{"compound": "FSb3Si3Zr10", "space_group": "P-62m", "system": "non-spin-polarized", "method": "r²SCAN", "formation energy [eV/atom]": -0.94}
{"compound": "MoSi2-type Al2Fe", "method": "r²SCAN", "energy of the cheapest swap of two unlike atoms [eV]": 1.99}
{"compound": "Si15TiZr48", "space_group": "P1", "method": "r²SCAN", "formation energy [eV/atom]": -0.54}
{"compound": "W(N3)6 (tungsten hexaazide)", "space_group": "P-3", "system": "Na in an interstitial position (Na_{i})", "method": "the study of a defect (r2SCAN+rVV10, against HSE06's band edges)", "defect's formation energy in mid-gap, under the growth that favours it [eV]": -2.48, "interstitial's formation energy in mid-gap, from its element [eV]": -3.44}
{"compound": "RhGa5", "space_group": "I4/mcm", "method": "r²SCAN", "shear modulus [GPa]": 32, "Young's modulus [GPa]": 87}
{"compound": "CdO4Pd3", "space_group": "Pm-3n", "method": "r²SCAN", "density [g/cm³]": 8.62, "energy above competing phases [meV/atom]": 0, "cohesive energy [eV/atom]": 3.83, "states at Fermi level [per eV per atom]": 0.14}
{"compound": "F13Na5Zr2", "space_group": "C2/m", "method": "r2SCAN+rVV10", "shear modulus [GPa]": 25, "Young's modulus [GPa]": 64}
{"compound": "SnTe5Y5", "space_group": "C2/m", "system": "F in an interstitial position (F_{i})", "method": "r2SCAN+rVV10", "binding energy of one added F atom [eV]": 3.94, "volume that one added F atom takes up [Å³]": 12.0, "change of the cell's net moment with one F atom added [μB]": 0.00}
{"compound": "Ta6W", "space_group": "R-3", "method": "GGA-PBEsol", "shear modulus [GPa]": 75, "Young's modulus [GPa]": 203}
{"compound": "TlCrF4", "space_group": "C2/c", "method": "r2SCAN+U", "volume [Å³/atom]": 14.6}
{"compound": "O6Si2V(110) surface", "space_group": "C2/c", "system": "on: anion, u: V 3", "method": "r2SCAN+U with 3 eV on V", "adsorption energy of H on an anion [eV]": -1.00}
{"compound": "Bi8Ni8Pr7Sr", "space_group": "F-43m", "method": "HSE", "volume [Å³/atom]": 24.4}
{"compound": "AsAuBi", "space_group": "P213", "method": "r²SCAN", "formation energy [eV/atom]": 0.01}
{"compound": "Cu2GaTe3", "space_group": "Cc", "system": "neutral Cu vacancy (VCu), Cu-rich regime", "method": "r²SCAN", "formation energy [eV]": 0.86}
{"compound": "Ca12RhV7O32", "space_group": "P1", "method": "r²SCAN", "formation energy [eV/atom]": -2.92}
{"compound": "ordered Hf0.8Zr0.2C(310) surface", "space_group": "I4/m", "method": "r²SCAN", "adsorption energy of whole CH4 in r2SCAN [eV]": -0.12}